Computed values

Calculations on B2AsP in P-4m2 with r2SCAN meta-GGA yield a mean on site force constant (B) of 291 N/m, a mean on site force constant (As) of 344 N/m and a mean on site force constant (P) of 346 N/m.
Calculations on Ba2Bi3 in Immm with r2SCAN+rVV10 yield a mean on site force constant (Ba) of 51 N/m and a mean on site force constant (Bi) of 48 N/m.
Calculations on TaNa5O5 in C2/c with r2SCAN meta-GGA yield a mean on site force constant (Na) of 69 N/m, a mean on site force constant (Ta) of 642 N/m and a mean on site force constant (O) of 190 N/m.
With r2SCAN+rVV10, we obtain for MgCdSn2P4 in I-4 a mean on site force constant (Mg) of 105 N/m, a mean on site force constant (Cd) of 94 N/m, a mean on site force constant (Sn) of 188 N/m and a mean on site force constant (P) of 160 N/m.